We ran DFT-r2SCAN on Rb2U3TcO12 in R-3m, no. 166 and found that its E_VBM − E_VBM(opposite spin) is 1.22 eV and its width of the fully spin-polarized energy window above the CBM is 0.04 eV. We ran r²SCAN+U on CeNp3O8 in Cmmm, no. 65 and found that its E_VBM − E_VBM(opposite spin) is 1.56 eV and its width of the fully spin-polarized energy window above the CBM is 0.11 eV. When MgUF6 in Fm-3m, no. 225 is calculated with r²SCAN+U, the E_VBM − E_VBM(opposite spin) is 3.93 eV and the width of the fully spin-polarized energy window above the CBM is 0.68 eV. We ran r²SCAN+U on V6O11F in Pm, no. 6 and found that its E_VBM − E_VBM(opposite spin) is 1.33 eV and its width of the fully spin-polarized energy window above the CBM is 1.02 eV. When Na2NiPdF8 in Cmmm, no. 65 is calculated with r²SCAN+U, the E_VBM − E_VBM(opposite spin) is 0.01 eV and the width of the fully spin-polarized energy window above the CBM is 0.03 eV. When KCe(CO3)2 in C2/c, no. 15 is calculated with r²SCAN+U, the E_VBM − E_VBM(opposite spin) is 2.12 eV and the width of the fully spin-polarized energy window above the CBM is 0.75 eV. We ran r²SCAN+U on GaCrF6 in R-3, no. 148 and found that its E_VBM − E_VBM(opposite spin) is 2.14 eV and its width of the fully spin-polarized energy window above the CBM is 0.94 eV. When VMoTe4 in P-6m2, no. 187 is calculated with r²SCAN+rVV10, the E_VBM − E_VBM(opposite spin) is 0.02 eV and the width of the fully spin-polarized energy window above the CBM is 0.10 eV. We ran r²SCAN+U on perovskite SmTiO3 and found that its E_VBM − E_VBM(opposite spin) is 3.12 eV and its width of the fully spin-polarized energy window above the CBM is 0.51 eV. When NpCm2N4 in Pbam, no. 55 is calculated with DFT-r2SCAN, the E_VBM − E_VBM(opposite spin) is 0.79 eV and the width of the fully spin-polarized energy window above the CBM is 0.84 eV. We ran DFT-r2SCAN on CoCr2SeS3 in Imm2, no. 44 and found that its E_VBM − E_VBM(opposite spin) is 0.03 eV and its width of the fully spin-polarized energy window above the CBM is 0.46 eV. We ran r²SCAN+U+rVV10 on CrH2P3O10·2H2O in P2/c, no. 13 and found that its E_VBM − E_VBM(opposite spin) is 1.14 eV and its width of the fully spin-polarized energy window above the CBM is 0.70 eV. When vanadium dioxide in C2/m, no. 12 is calculated with r²SCAN+U, the E_VBM − E_VBM(opposite spin) is 1.80 eV and the width of the fully spin-polarized energy window above the CBM is 0.82 eV. We ran r²SCAN+U on TlPuV2O8 in C2/m, no. 12 and found that its E_VBM − E_VBM(opposite spin) is 0.33 eV and its width of the fully spin-polarized energy window above the CBM is 0.60 eV. When orthorhombic neodymium manganite is calculated with r²SCAN+U, the E_VBM − E_VBM(opposite spin) is 1.80 eV and the width of the fully spin-polarized energy window above the CBM is 2.07 eV. When C18H28CoF6O6 in P-1, no. 2 is calculated with r²SCAN+rVV10, the E_VBM − E_VBM(opposite spin) is 0.38 eV and the width of the fully spin-polarized energy window above the CBM is 0.17 eV.